Simulation summary

Task: estimate the r²SCAN result for ScHf7Zr2 intermetallic (space group Cmmm).
Answer: DOS at EF 0.87 per eV per atom

Task: estimate the r²SCAN result for CoV4S8 (space group P63/mmc).
Answer: DOS at EF 0.051 per eV per atom

Q: What does r²SCAN give for Ba2In3Al4Sn (space group P-4m2)?
A: The DOS at EF is 0.23 per eV per atom.

Task: estimate the r2SCAN+rVV10 result for Cm2SiAt2 (space group P-3m1).
Answer: DOS at EF 0.11 per eV per atom

Task: estimate the r²SCAN result for Pd12In3Ge (space group P4/mmm).
Answer: DOS at EF 0.67 per eV per atom

Q: What does r²SCAN give for scandium copper germanide (Sc2CuGe) (space group P2_1/m)?
A: The DOS at EF is 0.60 per eV per atom.

Task: estimate the r²SCAN result for Ca2Mg3Ga2 intermetallic (space group C2/m).
Answer: DOS at EF 0.51 per eV per atom

Task: estimate the r²SCAN result for Y2Ru2In (space group P4/mbm).
Answer: DOS at EF 0.57 per eV per atom

Task: estimate the r²SCAN result for CaAg3In2 intermetallic (space group Cmcm).
Answer: DOS at EF 0.46 per eV per atom

Task: estimate the r²SCAN result for K3Zn2O4 (space group C2/c).
Answer: DOS at EF 0.55 per eV per atom

Task: estimate the r²SCAN result for U3Si2C2 (space group I4/mmm).
Answer: DOS at EF 0.55 per eV per atom

Task: estimate the r²SCAN result for rhodium titanium nitride (RhTi6N4) (space group Cmcm).
Answer: DOS at EF 0.50 per eV per atom